At the rev-vdW-DF2 level, the reaction Ir(acac)3* + O* → Ir(CH3C(O)CC(CH3)O)(acac)2* + OH* on Ir(111) precovered with 5.0 O per nm² (1.61 nm² cell, acac: acetylacetonate) (remark: the barrier may be too high, as the path starts above the reactants' lowest state) shows a C-H distance in the transition state (breaking bond) of 1.27 Å, a H-O distance in the transition state (forming bond) of 1.31 Å, a magnitude of the transition state's imaginary frequency (rigid slab) of 945 cm-1, a net Bader charge on the adsorbate in the transition state of -0.48 e and a zero-point correction to the forward barrier of -0.15 eV.
According to rev-vdW-DF2, the reaction C6H6* → cyclo[CCHCHCHCHCH]* + H* on Mo(321) has a C-H distance in the transition state (breaking bond) of 1.57 Å, a magnitude of the transition state's imaginary frequency (rigid slab) of 975 cm-1, a net Bader charge on the adsorbate in the transition state of -1.43 e and a zero-point correction to the forward barrier of -0.18 eV.
According to rev-vdW-DF2, *CH2CHC(C)O → *CHCHC(C)O + *H over Ru(10-15) has a C-H distance in the transition state (breaking bond) of 1.67 Å, a magnitude of the transition state's imaginary frequency (rigid slab) of 826 cm-1, a net Bader charge on the adsorbate in the transition state of -1.24 e and a zero-point correction to the forward barrier of -0.16 eV.
According to rev-vdW-DF2, *CH3CCH → *CH3CC + *H over Rh(111) has a C-H distance in the transition state (breaking bond) of 1.60 Å, a magnitude of the transition state's imaginary frequency (rigid slab) of 881 cm-1, a net Bader charge on the adsorbate in the transition state of -0.37 e and a zero-point correction to the forward barrier of -0.16 eV.